| Formula | System | Theory | Remark | Mean initial-state O 1s binding-energy shift (relative to the same atoms without the defect) [eV] |
|---|---|---|---|---|
| a-InGaZnO$_4$ cooled at a rate of 3 × 10¹² K/s | 15 non-hydroxyl O atoms (those within 4 Å of the defect) at interstitial H (charge -1; as a hydroxyl; nearest metals Ga at 2.4 Å, In at 2.5 Å, In at 2.8 Å, In at 3.2 Å and Zn at 3.3 Å) | r2SCAN | not checked against measurements; a learned potential made the glass; it may ionize in a larger cell; metals trap two of the electrons, and in HSE06 such forms are almost never as stable as charge +1; includes a lasting rearrangement of the glass; without the cell's charged background, about 0.2 eV higher per unit of positive charge | -0.02 |